Simulation summary

crystal  space group  theory  mean Bader atomic volume of yttrium [Å3]  mean Bader atomic volume of silicon [Å3]  mean Bader atomic volume of selenium [Å3]
monoclinic YSiSe3  P21/c  r2SCAN meta-GGA  16.0  9.8  32.3